SnGe₂S₃ (P3m1) | GGA-PBE | elastic stiffness constant C33 35.10 GPa | elastic stiffness constant C44 27.56 GPa | ν (Hill average) 0.251 | speed of sound (longitudinal, polycrystalline) 3.874 km s⁻¹ | polycrystalline transverse sound velocity 2.233 km s⁻¹ | elastic Debye temperature θD 260.9 K